First-principles data

DFT-PBEsol gives the (110) twin boundary of monoclinic HfO₂ (remark: from thin grains and few k-points, so it can be tenths of an eV off; a lower structure may exist) an EHO − E_VBM(bulk) of 0.04 eV and a lowest unoccupied level relative to the bulk CBM of 0.29 eV.